First-principles data

Crystal; Space group; Theory; Result
intermetallic Lu6Ni9Zn14; No. 225; r2SCAN; calculated energy gap 0.00 eV
ordered Cs0.75Li0.25Pb; No. 63; r2SCAN; E_f -0.35 eV/atom
vanadium tungsten oxide VWO5; No. 85; r2SCAN+U; E_f -2.27 eV/atom
lutetium iron hafnium oxide LuFe4Hf3O12; No. 63; r2SCAN+U; E_f -2.84 eV/atom
CaVHO2; No. 123; r2SCAN linear response, mean field; Néel temperature in the mean-field approximation (linear response) 818 K
cadmium nickel fluoride CdNiF6; No. 148; HSE06; calculated energy gap 4.16 eV
cubic CsPbCl3; -; r2SCAN; total magnetic moment per atom 0.00 μ_B/atom
yttrium ruthenium phosphide YRu2P2; No. 139; r2SCAN; "shear modulus μ 107.3 GPa; elastic modulus (E) 266 GPa"